Simulation summary

Formula, Symmetry, System, Method, Strain energy E_s [meV per atom], avg. in-plane stress (+ = tension) [GPa]
Ge6SiC, "P3m1, #156", +0.75% (0001) biaxial strain, PET-OMAD-S (machine-learned potential), 1.124, 1.215